DFT results

At the r²SCAN level, a neutral vacant aluminum site in tetragonal Al4CuRu (I4/mmm) (calculated in a cell of 24 atoms) shows an average DOS within approximately ±0.4 eV of the Fermi level of 0.407 states/eV per atom.
At the GGA-PBEsol level, molybdenum replacing vanadium in orthorhombic Ca2N3V (Cmc2_1) (1 in every 6 substituted) shows an energy of substitution of 1.78 eV.
At the r²SCAN level, tetragonal Ag9Cu(110) (P4/m) (film 13.5 angstroms in thickness) shows a mean NN distance of 2.788 Å, a slab thickness between the outermost nuclei of 12.57 Å and a minimum nearest-neighbour distance of 2.716 Å.
At the HSE level, In substituting for Mg in MgSn2 (R32) (1 in 8) (remark: doubtful) shows an average DOS within approximately ±0.4 eV of the Fermi level of 0.375 states/eV per atom.
According to GGA-PBEsol, Ge substituting for Ga (site 2 of 2) in Ga2AlB2As5 (R3m) (1 in 6) has an energy of substitution of 1.19 eV.
According to PET-OMat-S (machine-learned potential), monoclinic Ge3NiPd3Si (Pm) has an isotropic aggregate VS of 2.340 km s⁻¹ and a θD^el of 313.7 K.
At the HSE level, SrPt2In2 (C2/m) (remark: doubtful: it includes the strain energy of another functional's geometry) shows a heat of formation of -0.78 eV/atom.
According to DFT-LDA, orthorhombic RuSiTi(100) (Pnma) (film 12.1 angstroms in thickness) (remark: doubtful: it includes the strain energy of another functional's geometry) has a surface energy of 2.80 J m⁻².
At the GGA-PBEsol level, aluminum replacing gallium (5-fold site) in tetragonal Ga6Pu (P4/nbm) (1 in every 24 substituted) (remark: not the ground state) shows an energy of substitution of 0.26 eV.
At the r²SCAN level, tetragonal O4SnZr(100) (I-4m2) (film 4.0 angstroms in thickness) shows a valence band maximum below the vacuum level of 8.02 eV.
According to r2SCAN+D3(BJ), germanium replacing indium in wolframite-type indium vanadate (P2/c) (1 in every 4 substituted) has a total magnetic moment per cell of 1 μ_B and a maximum local spin moment of 0.765 μ_B.
At the r2SCAN50 level, magnesium replacing indium (site 4 of 6) in orthorhombic As6GaIn6P (Imm2) (1 in every 12 substituted) shows a calculated largest gap near EF of 1.377 eV and a calculated highest occupied to lowest unoccupied eigenvalue gap of 0.000 eV.